Computed values

BiTlSe2 (space group R-3m) by RPBE => lowest optical phonon at the zone centre (negative if imaginary) 36.36 cm⁻¹
Cu2GaAlO4 (space group P-3m1) by LDA+U => theoretical smallest direct gap 2.847 eV